DFT results

[r2SCAN meta-GGA] CdFe3S4 (space group P-43m): density = 4.09 g/cm³, energy above competing phases = 75 meV/atom, cohesive energy = 3.90 eV/atom
[r2SCAN+U] Sr3Bi2Fe2O9 (space group Aem2): density = 6.22 g/cm³, energy above competing phases = 17 meV/atom
[r2SCAN+U] Ce3AcTe2F8 (space group Pmc21): density = 6.85 g/cm³, energy above competing phases = -5 meV/atom
[r2SCAN meta-GGA] Mg5In (space group P4/mmm): density = 2.92 g/cm³, energy above competing phases = 7 meV/atom, cohesive energy = 1.89 eV/atom, states at Fermi level = 0.39 per eV per atom